Simulation summary

Formula, Case, Theory, Remark, Result
Si–C bond cleavage in the SiC or SiCO cluster model Si(OH)₃-CH₂CH₂SiH₃ by OH⁻ in aqueous solution, "3 further explicit waters, etchant at 1 mol/L, associative path", ωB97M-V/C-PCM//B3LYP-D4, this method missed its lab check, "Gibbs energy change ΔG for forming the prereaction complex from the separated reactants at 25 °C -14.5 kJ mol⁻¹; Gibbs energy of activation Δ‡G for TS1 measured from the isolated reactants (formation of the Si-O bond, 25 °C) 47.4 kJ mol⁻¹; G_rel of the intermediate (adduct, 25 °C, separated reactants as reference) 29.2 kJ mol⁻¹; G_rel(TS2) at 25 °C (Si–C bond rupture and H transfer, separated reactants = 0) 121.2 kJ mol⁻¹; G_rel of the product complex (25 °C, reference: infinitely separated reactants) -103.9 kJ mol⁻¹"
"SiH₂(GeH₃)-GeH₃ + H₂O₂ reaction in water (Si–Ge bond oxidation, cluster model of SiGe)", "3 further explicit waters, etchant at 1 mol/L, multistep oxidation", DLPNO-CCSD(T)/CBS//B3LYP-D4 plus ωB97M-V/SMD solvation, this method missed its lab check, "Gibbs energy change ΔG for forming the prereaction complex from the separated reactants at 25 °C 34.3 kJ mol⁻¹; G_rel of the intermediate (adduct, 25 °C, separated reactants as reference) 121.4 kJ mol⁻¹; Gibbs free energy of TS2 (Ge–O bond formation, Si–Ge and O–O bond cleavage, H transfer) relative to the separated reactants at 25 °C 132.1 kJ mol⁻¹; G_rel of the product complex (25 °C, reference: infinitely separated reactants) -394.2 kJ mol⁻¹"
HF-mediated Y–O bond scission in the Y₂O₃ model cluster Y(OH)₂(H₂O)-OY(OH)₂(H₂O) in water, "3 further explicit waters, etchant at 1 mol/L, a path on which the metal first binds the new group", r²SCAN-D4/SMD//B3LYP-D4, "this method missed its lab check; includes the metal's uptake of water; the metal may hold too few waters; forms with a further bridge, which can be much lower, were left out", "Gibbs energy change ΔG for forming the prereaction complex from the separated reactants at 25 °C -100.2 kJ mol⁻¹; Gibbs energy of activation Δ‡G for TS1 measured from the isolated reactants (formation of the Y-F bond, 25 °C) -83.3 kJ mol⁻¹; Gibbs free energy of the intermediate (bond intact, new non-water ligand on the metal) relative to the separated reactants at 25 °C -118.5 kJ mol⁻¹; free energy of the second transition state (Y–O bond breaking) relative to the isolated reactants at 25 °C -88.0 kJ mol⁻¹; G_rel of the product complex (25 °C, reference: infinitely separated reactants) -98.1 kJ mol⁻¹"
the aqueous cleavage of the Ge-Si bond of Ge(SiH3)(OH)2-SiH3 (a cluster model of SiGe) by water (helped by H3PO4), "3 further explicit waters, etchant at 1 mol/L, direct path with no adduct", ωB97M-V/SMD//B3LYP-D4, this method missed its lab check, "Gibbs energy change ΔG for forming the prereaction complex from the separated reactants at 25 °C 9.1 kJ mol⁻¹; first-step Gibbs energy barrier relative to the infinitely separated reactants (Ge–O bond making, Ge–Si bond breaking and H transfer, 25 °C) 174.6 kJ mol⁻¹; free energy at 25 °C of the bond-cleaved intermediate with a new group on the centre, relative to the isolated reactants 165.1 kJ mol⁻¹; ΔG(separated reactants → TS2) at 25 °C (H transfer) 173.4 kJ mol⁻¹; G_rel of the product complex (25 °C, reference: infinitely separated reactants) -5.0 kJ mol⁻¹"
the aqueous oxidation of the Si-Si bond of Si(OH)3-SiH3 (a cluster model of silicon) by H2O2 with F⁻, "3 further explicit waters, etchant at 1 mol/L, its parts already together, multistep oxidation", DLPNO-CCSD(T)/CBS//B3LYP-D4 plus ωB97M-V/SMD solvation, this method missed its lab check, "Gibbs energy change ΔG for forming the prereaction complex from the separated reactants at 25 °C 7.2 kJ mol⁻¹; ΔG‡(TS1) relative to separated reactants (Si–O formation + 2 H transfers, 25 °C) 68.5 kJ mol⁻¹; G_rel of the intermediate (adduct, 25 °C, separated reactants as reference) 55.4 kJ mol⁻¹; ΔG(TS2) vs. separated reactants (Si–O formation, Si–Si and O–O scission, H transfer, 25 °C) 68.9 kJ mol⁻¹; G_rel of the product complex (25 °C, reference: infinitely separated reactants) -551.3 kJ mol⁻¹"
"Si–O bond scission in Si(OH)F₂-OSiH₃, a molecular model of SiO₂, via acidic hydrolysis with H₃O⁺ in water", "3 further explicit waters, etchant at 1 mol/L, associative path", LC-ωPBE-D3(BJ)/SMD//B3LYP-D4, "this method missed its lab check; probably too high, as the hydronium must stay beside the bond", "Gibbs energy change ΔG for forming the prereaction complex from the separated reactants at 25 °C 36.3 kJ mol⁻¹; Gibbs energy of activation Δ‡G for TS1 measured from the isolated reactants (formation of the Si-O bond, 25 °C) 61.6 kJ mol⁻¹; free energy of intermediate 1 (adduct) at 25 °C with respect to the separated reactants 51.3 kJ mol⁻¹; ΔG(separated reactants → TS2) at 25 °C (H transfer) 71.5 kJ mol⁻¹; free energy of intermediate 2 (an adduct) with respect to the isolated reactants at 25 °C 70.2 kJ mol⁻¹; Int3 adduct free energy vs. free reactants (25 °C) 67.2 kJ mol⁻¹"
aqueous-phase oxidation of Si(SiH₃)₂(OH)-SiH₃ (a model cluster for silicon) by HO₂⁻ at the Si-Si bond, "no further explicit waters, etchant at 1 mol/L, multistep oxidation", LC-ωPBE-D3(BJ)/SMD//B3LYP-D4, "this method missed its lab check; with so few waters the separated reactants lie too high, so the etchant seems too reactive", "Gibbs energy change ΔG for forming the prereaction complex from the separated reactants at 25 °C -27.6 kJ mol⁻¹; ΔG‡(TS1) vs. separated reactants (Si–O formation + H transfer, 25 °C) 17.2 kJ mol⁻¹; G_rel of the intermediate (adduct, 25 °C, separated reactants as reference) -16.1 kJ mol⁻¹; ΔG(TS2) vs. separated reactants (Si–O formation, Si–Si and O–O scission, H transfer, 25 °C) 0.0 kJ mol⁻¹; G_rel of the product complex (25 °C, reference: infinitely separated reactants) -533.8 kJ mol⁻¹"
aqueous cleavage of the Si-Cl bond of Si(SiH3)3-Cl (a cluster model of silicon after a halogen's etch) by HO2⁻ (keeping its O-O bond), "3 further explicit waters, etchant at 1 mol/L, associative path", ωB97M-V/SMD//B3LYP-D4, this method missed its lab check, "Gibbs energy change ΔG for forming the prereaction complex from the separated reactants at 25 °C 38.5 kJ mol⁻¹; G_rel of the intermediate (adduct, 25 °C, separated reactants as reference) 5.8 kJ mol⁻¹; ΔG(separated reactants → TS2) for Si–Cl bond cleavage with transfer of hydrogen at 25 °C 18.4 kJ mol⁻¹; G_rel of the product complex (25 °C, reference: infinitely separated reactants) -58.1 kJ mol⁻¹"